We ran HSE06 (relaxed in HSE06) on a substitutional fluorine impurity (F_O) in amorphous InGaZnO4 prepared by melt quenching at 3 K/ps (O site, original bond lengths 1.82 Å (Ga), 1.91 Å (Zn), 2.07 Å (In)) (remark: a learned potential made the glass; not checked against measurements; one site in one model) and found that its Fermi level, counted upwards from the conduction band minimum, at which the ion takes two electrons and parts into a neutral O vacancy and a distant ion (charge +1) is 0.52 eV. When a substitutional fluorine impurity (F_O) in amorphous In-Ga-Zn-O of composition In:Ga:Zn = 1:4:1 (O site, d(Ga–O) = 1.81, 1.91 Å and d(In–O) = 2.12 Å in the defect-free cell) is calculated with HISS (remark: a learned potential made the glass; not checked against measurements; one site in one model), the Fermi level, counted upwards from the conduction band minimum, at which the ion takes two electrons and parts into a neutral O vacancy and a distant ion (charge +1) is 0.32 eV.